Calculated properties

r2SCAN predicts that orthorhombic Zn4Ru3Ni9Ba7CsGeAs15 (Pmm2) has a largest atomic magnetic moment of 0.34 μB, a saturation magnetization of 0.01 T, a spin polarization ratio at the Fermi energy (absolute value) of 3 % and an energy by which FM order is favored over the best competing order of 7 meV per magnetic atom. r2SCAN gives rhombohedral Fe3Mn2Mg5H20 (R3) a largest atomic magnetic moment of 3.84 μB, a saturation magnetization of 0.26 T and an energy by which FM order is favored over the best competing order of -42 meV per magnetic atom. r2SCAN predicts that monoclinic VNb2Se4 (P21/m) has a largest atomic magnetic moment of 1.89 μB, a saturation magnetization of 0.00 T, a spin polarization ratio at the Fermi energy (absolute value) of 0.00 % and an energy by which FM order is favored over the best competing order of -76 meV per magnetic atom. r2SCAN gives monoclinic Mn3La2O9 (C2/m) a largest atomic magnetic moment of 2.35 μB, a saturation magnetization of 0.00 T and an energy by which FM order is favored over the best competing order of -74 meV per magnetic atom. r2SCAN predicts that tetragonal YGe (I41/amd) (remark: the magnetic order is undecided) has a largest atomic magnetic moment of 0.06 μB, a saturation magnetization of 0.04 T, a spin polarization ratio at the Fermi energy (absolute value) of 21 % and an energy by which FM order is favored over the best competing order of 2 meV per magnetic atom. r2SCAN gives monoclinic CrBa2S4 (P21/m) a largest atomic magnetic moment of 1.78 μB, a saturation magnetization of 0.12 T and an energy by which FM order is favored over the best competing order of 2 meV per magnetic atom. r2SCAN gives orthorhombic Fe4W3V9Sb2 (Imm2) (remark: the magnetic order is undecided) a largest atomic magnetic moment of 2.60 μB, a saturation magnetization of 0.00 T and a spin polarization ratio at the Fermi energy (absolute value) of 0.00 %. r2SCAN gives tetragonal Fe5Si2B (I4/mcm) a largest atomic magnetic moment of 2.34 μB, a saturation magnetization of 0.00 T, a spin polarization ratio at the Fermi energy (absolute value) of 0.00 % and an energy by which FM order is favored over the best competing order of -5 meV per magnetic atom.